DFT results

With r2SCAN+U, we obtain for K2FeCl2F2 (space group C2/m) a ΔEf of -2.36 eV per atom.
Calculations on Mg₅Ag₆Al (space group Immm) with DFT (r2SCAN) yield a ΔEf of -0.20 eV per atom.